Computed values

When osmium on an aluminum site at a coherent twin boundary (CTB) on (111) in aluminium (space group Fm-3m) is calculated with r2SCAN (VASP), the net atomic charge of Os from Bader analysis, site nearest the fault plane is -4.7 e, the minimum Os–Al separation for the site nearest the fault plane is 2.740 Å, the off-center displacement of Os at the site closest to the fault plane is 0.00 Å, the Bader charge on Os in the bulk-like region far from the fault is -4.9 e, the shortest nearest-neighbour distance d(Os–Al) at a site remote from the fault is 2.737 Å and the distance of the Os atom from its ideal site in the bulk-like region far from the fault is 0.00 Å. We ran r²SCAN on Os_Cu at the ESF on the (111) plane in copper (space group Fm-3m) and found that its net atomic charge of Os from Bader analysis, site nearest the fault plane is -0.41 e, its nearest-neighbor distance of Os on the site nearest the fault plane is 2.552 Å, its Bader charge on Os in the bulk-like region far from the fault is -0.42 e, its shortest bond length of Os in the bulk-like region away from the fault is 2.555 Å and its relaxation volume far from the fault is 3.6 Å^3.